* C20H14Br2 (space group P21/c): r2SCAN+rVV10 principal component of the electric field gradient at the bromine site 73.2 ×10²¹ V/m², quadrupole asymmetry parameter for bromine 0.09, modulus of the bromine nuclear quadrupole coupling e²Qq/h 546 MHz, highest ν_NQR(Br) 274 MHz
* FeB-type titanium monoboride: r²SCAN principal component of the electric field gradient at the titanium site 2.27 ×10²¹ V/m², quadrupole asymmetry parameter for titanium 0.26, modulus of the titanium nuclear quadrupole coupling e²Qq/h 13.5 MHz, highest ν_NQR(Ti) 2.88 MHz, principal component of the electric field gradient at the boron site -0.17 ×10²¹ V/m², quadrupole asymmetry parameter for boron 0.65
* BaAgSeF (space group P4/nmm): r²SCAN principal component of the electric field gradient at the silver site -0.63 ×10²¹ V/m², quadrupole asymmetry parameter for silver 0.00, principal component of the electric field gradient at the barium site 3.26 ×10²¹ V/m², quadrupole asymmetry parameter for barium 0.00, modulus of the barium nuclear quadrupole coupling e²Qq/h 18.6 MHz, highest ν_NQR(Ba) 9.30 MHz
* tetragonal GaRu3Hf2 (space group P4/mmm, #123): r²SCAN principal component of the electric field gradient at the hafnium site 2.69 ×10²¹ V/m², quadrupole asymmetry parameter for hafnium 0.00, modulus of the hafnium nuclear quadrupole coupling e²Qq/h 219 MHz, highest ν_NQR(Hf) 47.0 MHz, principal component of the electric field gradient at the gallium site -3.47 ×10²¹ V/m², quadrupole asymmetry parameter for gallium 0.00
* TlAuBr2 (space group C2/m): r2SCAN+rVV10 principal component of the electric field gradient at the thallium site 7.01 ×10²¹ V/m², quadrupole asymmetry parameter for thallium 0.72, principal component of the electric field gradient at the bromine site 32.9 ×10²¹ V/m², quadrupole asymmetry parameter for bromine 0.08, modulus of the bromine nuclear quadrupole coupling e²Qq/h 246 MHz, highest ν_NQR(Br) 123 MHz
* Ba2ZnGaN (space group P21/m): r2SCAN+rVV10 principal component of the electric field gradient at the zinc site -14.5 ×10²¹ V/m², quadrupole asymmetry parameter for zinc 0.53, modulus of the zinc nuclear quadrupole coupling e²Qq/h 42.8 MHz, highest ν_NQR(Zn) 12.3 MHz, principal component of the electric field gradient at the gallium site -9.88 ×10²¹ V/m², quadrupole asymmetry parameter for gallium 0.27
* rhombohedral PaAc3K3S8 (space group R-3m, #166): r2SCAN+rVV10 principal component of the electric field gradient at the potassium site -1.00 ×10²¹ V/m², quadrupole asymmetry parameter for potassium 0.43, modulus of the potassium nuclear quadrupole coupling e²Qq/h 1.45 MHz, highest ν_NQR(K) 0.750 MHz, principal component of the electric field gradient at the actinium site 20.1 ×10²¹ V/m², quadrupole asymmetry parameter for actinium 0.32
* CsTlGeF6 (space group P312): r²SCAN principal component of the electric field gradient at the cesium site 0.80 ×10²¹ V/m², quadrupole asymmetry parameter for cesium 0.00, modulus of the cesium nuclear quadrupole coupling e²Qq/h 0.066 MHz, highest ν_NQR(Cs) 0.014 MHz, principal component of the electric field gradient at the thallium site 11.9 ×10²¹ V/m², quadrupole asymmetry parameter for thallium 0.00
* LiCdZnF6 (space group P42nm): r²SCAN principal component of the electric field gradient at the lithium site -0.07 ×10²¹ V/m², quadrupole asymmetry parameter for lithium 0.09, modulus of the lithium nuclear quadrupole coupling e²Qq/h 0.072 MHz, highest ν_NQR(Li) 0.036 MHz, principal component of the electric field gradient at the cadmium site 2.68 ×10²¹ V/m², quadrupole asymmetry parameter for cadmium 0.80
* monoclinic BiPt2Ca8 (space group C2/m, #12): r²SCAN principal component of the electric field gradient at the bismuth site 31.1 ×10²¹ V/m², quadrupole asymmetry parameter for bismuth 0.65, modulus of the bismuth nuclear quadrupole coupling e²Qq/h 318 MHz, highest ν_NQR(Bi) 51.1 MHz
* tetragonal Au2BaSi2 (space group I4/mmm, #139): r²SCAN principal component of the electric field gradient at the silicon site 0.95 ×10²¹ V/m², quadrupole asymmetry parameter for silicon 0.00
* orthorhombic Pt6NiMg5 (space group Immm, #71): r²SCAN principal component of the electric field gradient at the nickel site -8.34 ×10²¹ V/m², quadrupole asymmetry parameter for nickel 0.79, modulus of the nickel nuclear quadrupole coupling e²Qq/h 32.7 MHz, highest ν_NQR(Ni) 17.9 MHz